Relaxed structures from a DFT study of an ordered monolayer of the silanetriol C4H12O3Si (O-H* + R-Si(OH)3 → O-Si(OH)2R* + H2O, R = butyl) on hydroxylated wurtzite ZnO(0001), with 5.6 bridging OH per nm²; 3.7 molecules per nm², 2 per cell

They can include metastable forms, forms that only their symmetry keeps from distorting, and reference structures, such as a clean host or a free molecule. Many lattices were held, and may come from another functional. Learned potentials proposed many of the starting structures, and made any amorphous part.

A slab (8 C, 26 H, 31 O, 2 Si and 24 Zn atoms), relaxed in rev-vdW-DF2 with the first 27 atoms held:
91
Lattice="-5.587 6.4513 0 -5.587 -3.2257 0 0 0 42" pbc="T T F"
H -4.724 -1.65 1
H -4.724 1.576 1
H -4.724 4.802 1
O -4.727 -1.648 1.964
O -7.502 -0.028 1.997
O -1.915 -0.028 1.997
O -4.727 1.577 1.964
O -7.502 3.197 1.997
O -4.727 4.803 1.964
Zn -6.699 -1.641 2.592
Zn -3.689 -0.035 2.626
Zn -6.699 1.585 2.592
Zn -9.275 3.19 2.626
Zn -3.689 3.19 2.626
Zn -6.699 4.81 2.592
O -6.568 -1.639 4.586
O -3.836 -0.047 4.559
O -6.568 1.587 4.586
O -9.422 3.179 4.559
O -3.836 3.179 4.559
O -6.568 4.812 4.586
Zn -7.536 -0.026 5.166
Zn -1.949 -0.026 5.166
Zn -7.536 3.2 5.166
Zn -4.723 -1.661 5.272
Zn -4.723 1.565 5.272
Zn -4.723 4.791 5.272
O -1.983 -0.051 7.159
O -7.546 -0.037 7.196
O -4.729 1.603 7.242
O -7.54 3.171 7.183
O -4.732 4.82 7.232
O -4.741 -1.656 7.253
Zn -6.64 -1.68 7.843
Zn -6.619 4.802 7.845
Zn -3.811 -0.021 7.9
Zn -6.601 1.57 7.885
Zn -9.373 3.186 7.926
Zn -3.809 3.22 7.934
O -6.671 -1.755 9.839
O -6.614 4.799 9.802
O -3.877 -0.004 9.877
O -6.558 1.53 9.896
O -9.363 3.196 9.931
O -3.834 3.291 9.923
Zn -4.799 -1.641 10.431
Zn -7.533 -0.071 10.451
Zn -7.489 3.17 10.507
Zn -2.025 -0.107 10.615
Zn -4.697 1.616 10.644
Zn -4.811 4.87 10.645
O -2.411 -0.831 12.408
O -7.499 -0.657 12.383
O -6.854 3.217 12.429
O -4.892 -1.648 12.492
O -4.535 2.011 12.546
O -5.313 5.403 12.536
H -6.003 2.664 12.597
H -4.967 -2.646 12.681
H -3.934 -1.315 12.669
H -6.597 -0.925 12.701
Si -6.76 4.797 13.086
Si -3.275 2.562 13.429
H -4.11 4.691 13.405
O -9.05 0.891 13.909
H -2.036 0.823 14.586
C -2.799 1.546 14.918
C -7.038 4.559 14.935
H -7.521 3.563 14.985
H -6.817 0.706 15.118
H -10.481 3.113 15.083
H -2.235 -1.175 15.237
H -3.677 0.934 15.197
H -5.83 -0.739 15.404
H -5.102 3.884 15.672
C -6.595 -0.082 15.862
C -5.881 4.614 15.945
C -2.28 2.332 16.133
C -5.242 5.998 16.076
H -0.426 0.268 16.4
H -3.065 3.016 16.5
H -8.841 2.15 16.7
H -5.153 1.181 16.93
H -6.263 4.307 16.938
H -2.081 1.625 16.963
C -6.032 0.551 17.135
C -9.657 2.799 17.055
H -9.251 3.817 17.174
H -6.787 1.189 17.625
H -5.73 -0.222 17.861
H -9.966 2.441 18.052

A slab (8 C, 26 H, 31 O, 2 Si and 24 Zn atoms), relaxed in rev-vdW-DF2 with the first 27 atoms held:
91
Lattice="5.587 0 0 0 9.677 0 0 0 42" pbc="T T F"
H 0.863 1.576 1
H 0.863 4.802 1
H 0.863 8.027 1
O 0.86 1.577 1.964
O 3.672 3.197 1.997
O 0.86 4.803 1.964
O 3.672 6.423 1.997
O 0.86 8.029 1.964
O 3.672 9.649 1.997
Zn 4.475 1.585 2.592
Zn 1.899 3.19 2.626
Zn 4.475 4.81 2.592
Zn 1.899 6.416 2.626
Zn 4.475 8.036 2.592
Zn 1.899 9.642 2.626
O 4.606 1.587 4.586
O 1.752 3.179 4.559
O 4.606 4.812 4.586
O 1.752 6.405 4.559
O 4.606 8.038 4.586
O 1.752 9.63 4.559
Zn 3.638 3.2 5.166
Zn 3.638 6.425 5.166
Zn 3.638 9.651 5.166
Zn 0.864 1.565 5.272
Zn 0.864 4.791 5.272
Zn 0.864 8.016 5.272
O 0.855 1.537 7.239
O 3.657 3.198 7.172
O 0.857 4.799 7.238
O 3.648 6.445 7.187
O 0.84 8.036 7.24
O 3.609 9.657 7.19
Zn 1.801 3.16 7.846
Zn 4.562 1.574 7.88
Zn 4.555 4.82 7.855
Zn 1.793 6.431 7.877
Zn 4.558 8.072 7.901
Zn 1.788 9.615 7.976
O 1.796 3.131 9.808
O 4.587 1.595 9.869
O 4.567 4.848 9.871
O 1.78 6.42 9.851
O 4.551 8.121 9.899
O 1.744 9.567 9.973
Zn 0.869 4.755 10.396
Zn 0.845 1.548 10.531
Zn 3.663 3.211 10.542
Zn 3.637 6.47 10.476
Zn 3.627 0.017 10.676
Zn 0.801 7.97 10.679
O 1.221 4.662 12.385
O 3.402 0.508 12.542
O 3.391 3.247 12.462
H 2.166 4.287 12.524
O 3.559 6.872 12.476
O 0.624 7.23 12.506
O 1.1 1.794 12.571
H 1.146 5.639 12.618
H 2.665 7.174 12.777
H 0.545 2.554 12.86
Si 2.759 1.881 13.119
Si 4.912 7.203 13.513
H 4.144 9.294 13.645
H 4.632 4.898 14.259
O 4.554 8.6 14.261
C 5.066 5.797 14.738
H 0.552 5.577 14.859
C 2.861 2.112 14.971
H 0.363 0.789 15.078
H 3.942 2.278 15.144
H 2.386 3.089 15.192
H 2.622 7.036 15.538
H 2.691 0.048 15.649
H 2.483 5.266 15.631
C 2.33 1.05 15.943
C 0.807 1.033 16.058
C 4.442 6.019 16.125
C 2.922 6.15 16.132
H 0.454 2.047 16.333
H 4.872 6.924 16.587
H 4.721 5.171 16.781
H 0.688 8.687 16.83
H 2.755 1.244 16.947
C 0.326 0.017 17.091
H 4.815 9.647 17.14
C 2.373 6.268 17.553
H 1.279 6.376 17.569
H 0.709 0.259 18.098
H 2.631 5.375 18.146
H 2.805 7.145 18.064

A slab (6 H, 27 O and 24 Zn atoms), relaxed in rev-vdW-DF2 with the first 27 atoms held:
57
Lattice="5.587 0 0 0 9.677 0 0 0 42" pbc="T T F"
H 0.863 1.576 1
H 0.863 4.802 1
H 0.863 8.027 1
O 0.86 1.577 1.964
O 3.672 3.197 1.997
O 0.86 4.803 1.964
O 3.672 6.423 1.997
O 0.86 8.029 1.964
O 3.672 9.649 1.997
Zn 4.475 1.585 2.592
Zn 1.899 3.19 2.626
Zn 4.475 4.81 2.592
Zn 1.899 6.416 2.626
Zn 4.475 8.036 2.592
Zn 1.899 9.642 2.626
O 4.606 1.587 4.586
O 1.752 3.179 4.559
O 4.606 4.812 4.586
O 1.752 6.405 4.559
O 4.606 8.038 4.586
O 1.752 9.63 4.559
Zn 3.638 3.2 5.166
Zn 3.638 6.425 5.166
Zn 3.638 9.651 5.166
Zn 0.864 1.565 5.272
Zn 0.864 4.791 5.272
Zn 0.864 8.016 5.272
O 3.579 3.193 7.156
O 3.578 6.419 7.157
O 3.578 9.643 7.157
O 0.886 1.574 7.259
O 0.886 4.802 7.258
O 0.885 8.026 7.26
Zn 4.554 1.578 7.744
Zn 4.555 4.806 7.743
Zn 4.554 8.031 7.745
Zn 1.776 3.188 8.016
Zn 1.777 6.414 8.023
Zn 1.777 9.639 8.023
O 4.535 1.581 9.694
O 4.535 4.807 9.693
O 4.533 8.031 9.695
O 1.785 3.19 10.055
O 1.785 6.415 10.058
O 1.784 9.641 10.061
Zn 3.704 3.195 10.426
Zn 3.705 6.418 10.431
Zn 3.706 9.645 10.431
Zn 0.674 1.58 10.693
Zn 0.676 4.803 10.69
Zn 0.674 8.03 10.692
O 5.266 3.196 11.839
O 5.267 6.424 11.841
O 5.26 9.649 11.843
H 5.137 3.196 12.805
H 5.134 6.43 12.806
H 5.12 9.651 12.808

A slab (8 C, 26 H, 31 O, 2 Si and 24 Zn atoms), relaxed in rev-vdW-DF2 with the first 27 atoms held:
91
Lattice="-5.587 6.4513 0 -5.587 -3.2257 0 0 0 42" pbc="T T F"
H -4.724 -1.65 1
H -4.724 1.576 1
H -4.724 4.802 1
O -4.727 -1.648 1.964
O -7.502 -0.028 1.997
O -1.915 -0.028 1.997
O -4.727 1.577 1.964
O -7.502 3.197 1.997
O -4.727 4.803 1.964
Zn -6.699 -1.641 2.592
Zn -3.689 -0.035 2.626
Zn -6.699 1.585 2.592
Zn -9.275 3.19 2.626
Zn -3.689 3.19 2.626
Zn -6.699 4.81 2.592
O -6.568 -1.639 4.586
O -3.836 -0.047 4.559
O -6.568 1.587 4.586
O -9.422 3.179 4.559
O -3.836 3.179 4.559
O -6.568 4.812 4.586
Zn -7.536 -0.026 5.166
Zn -1.949 -0.026 5.166
Zn -7.536 3.2 5.166
Zn -4.723 -1.661 5.272
Zn -4.723 1.565 5.272
Zn -4.723 4.791 5.272
O -4.749 -1.653 7.239
O -7.526 -0.037 7.174
O -1.993 -0.037 7.181
O -7.575 3.191 7.164
O -4.731 4.791 7.243
O -4.712 1.583 7.261
Zn -6.618 1.594 7.829
Zn -6.629 4.798 7.823
Zn -6.626 -1.664 7.869
Zn -3.824 -0.062 7.949
Zn -9.406 3.194 7.936
Zn -3.764 3.202 7.922
O -6.648 -1.706 9.846
O -6.596 1.635 9.807
O -6.627 4.791 9.798
O -9.449 3.205 9.908
O -3.708 3.227 9.935
O -3.881 -0.083 9.971
Zn -1.983 -0.072 10.479
Zn -4.742 1.619 10.456
Zn -7.566 3.186 10.511
Zn -4.777 4.799 10.52
Zn -7.439 -0.013 10.597
Zn -4.879 -1.653 10.741
O -6.264 -0.142 12.139
O -1.844 -0.309 12.517
O -4.698 2.004 12.481
O -7.558 3.448 12.48
O -5.174 4.683 12.488
O -4.411 -2.477 12.598
H -4.838 2.987 12.65
H -8.965 3.742 12.587
H -10.39 3.047 12.694
H -2.702 -0.081 13.008
Si -6.7 4.699 13.088
Si -5.494 0.724 13.263
H -4.365 -1.155 13.571
O -4.187 -0.188 13.78
H -7.336 1.849 14.395
H -1.974 1.928 14.454
C -6.437 1.318 14.75
H -3.189 3.113 14.935
C -6.673 4.786 14.96
H -5.795 2.075 15.234
H -8.365 3.434 15.237
H -6.405 5.823 15.243
C -2.334 2.519 15.317
H -5.816 4.168 15.288
H -3.135 -1.329 15.589
C -7.948 4.347 15.701
C -6.825 0.251 15.787
H -5.934 -0.332 16.088
H -3.576 0.894 16.092
C -2.802 1.594 16.439
H -7.177 0.761 16.705
H -1.962 0.996 16.832
C -7.73 4.074 17.19
H -3.214 2.175 17.283
H -6.946 3.302 17.308
H -9.407 2.699 17.42
H -7.338 4.987 17.677
H -4.213 -2.06 17.802
C -9.015 3.621 17.884
H -8.855 3.417 18.954

A slab (6 H, 27 O and 24 Zn atoms), relaxed in rev-vdW-DF2 with the first 27 atoms held:
57
Lattice="-5.587 6.4513 0 -5.587 -3.2257 0 0 0 42" pbc="T T F"
H -4.724 -1.65 1
H -4.724 1.576 1
H -4.724 4.802 1
O -4.727 -1.648 1.964
O -7.502 -0.028 1.997
O -1.915 -0.028 1.997
O -4.727 1.577 1.964
O -7.502 3.197 1.997
O -4.727 4.803 1.964
Zn -6.699 -1.641 2.592
Zn -3.689 -0.035 2.626
Zn -6.699 1.585 2.592
Zn -9.275 3.19 2.626
Zn -3.689 3.19 2.626
Zn -6.699 4.81 2.592
O -6.568 -1.639 4.586
O -3.836 -0.047 4.559
O -6.568 1.587 4.586
O -9.422 3.179 4.559
O -3.836 3.179 4.559
O -6.568 4.812 4.586
Zn -7.536 -0.026 5.166
Zn -1.949 -0.026 5.166
Zn -7.536 3.2 5.166
Zn -4.723 -1.661 5.272
Zn -4.723 1.565 5.272
Zn -4.723 4.791 5.272
O -7.484 -0.047 7.194
O -1.97 0.002 7.166
O -4.783 1.582 7.226
O -7.525 3.16 7.196
O -4.757 4.813 7.227
O -4.69 -1.675 7.251
Zn -3.78 3.181 7.791
Zn -6.658 4.823 7.838
Zn -6.568 -1.673 7.903
Zn -3.811 -0.004 7.89
Zn -9.354 3.151 7.936
Zn -6.621 1.571 7.994
O -3.772 3.216 9.733
O -3.913 0.077 9.845
O -6.701 4.917 9.803
O -6.461 -1.728 9.918
O -9.349 3.063 9.94
O -6.649 1.541 10.033
Zn -4.839 4.722 10.389
Zn -4.575 -1.665 10.467
Zn -7.54 -0.155 10.469
Zn -2.089 0.02 10.66
Zn -4.715 1.73 10.658
Zn -7.477 3.302 10.712
O -5.609 3.354 11.832
O -2.99 -1.62 11.873
O -2.798 1.708 11.852
H -3.092 -1.572 12.841
H -2.744 1.77 12.823
H -5.534 3.46 12.797
